Calculated properties

GaPdY2 (No. 38) | LDA | formation energy: -0.8 eV atom⁻¹